Simulation summary

## (100)-oriented molybdenum with 7.6 × 10¹⁴ sulfur atoms/cm² added to its bare surface, recoil ejection of MoS from the surface, whole MoS group kicked away from the surface along its normal, ligands shared with neighbours included, 9 Mo-Mo, 3 Mo-S and 4 S-Mo surface bonds, Mo 1.25 Å below the topmost atom, 0.79 nm² slab cell at 0 K, single trajectory, 10.25 eV recoil
r2SCAN molecular dynamics results
force pulling the MoS back (at 145.3 fs): 1.01 eV/Å
force pulling the MoS back (at 181.69 fs): 0.48 eV/Å
force pulling the MoS back (at 223.14 fs): 0.26 eV/Å